DFT results

With LDA, we obtain for ZrO2 (monoclinic, P21/c) with an overall Al cation-site occupancy of 6.25%, a compensating O-site vacancy fraction of 1.56% and dopants filling in sequence consecutive cation planes parallel to the polar phase's ac plane (relaxed lattice, Zr30Al2O63 simulation cell) (remark: not checked against measurements) a shortest lattice parameter of the pseudocubic cell of 5.072 Å, an intermediate edge length of the pseudocubic cell of 5.142 Å and a length of the longest pseudocubic cell edge of 5.249 Å.
With LDA, we obtain for antipolar orthorhombic Pbca ZrO2 with an erbium cation fraction of 12.5% and a compensating oxygen-vacancy concentration of 3.12% of O sites (fully relaxed, single Zr28Er4O62 SQS) (remark: not checked against measurements) a shortest lattice parameter of the pseudocubic cell of 5.044 Å, an intermediate edge length of the pseudocubic cell of 5.080 Å and a length of the longest pseudocubic cell edge of 5.202 Å.
With GGA-PBEsol, we obtain for N-doped monoclinic ZrO2 (P21/c) with N on 3.12% of anion sites and charge-compensating vacancies on 1.56% of O sites (Zr32O61N2 cell, energetically most favorable orientation of this phase when held to the polar phase's (111) plane at +2% equibiaxial strain) (remark: not checked against measurements) a shortest lattice parameter of the pseudocubic cell of 4.968 Å, an intermediate edge length of the pseudocubic cell of 5.131 Å and a length of the longest pseudocubic cell edge of 5.331 Å.
With LDA, we obtain for Hf0.25Zr0.75O2 with the monoclinic P21/c structure, Ba acceptors on 6.25% of the cation sublattice, O-site vacancies (3.12%) providing charge compensation (fully relaxed, single Zr23Hf7Ba2O62 SQS) (remark: not checked against measurements) a shortest lattice parameter of the pseudocubic cell of 5.058 Å, an intermediate edge length of the pseudocubic cell of 5.231 Å and a length of the longest pseudocubic cell edge of 5.238 Å.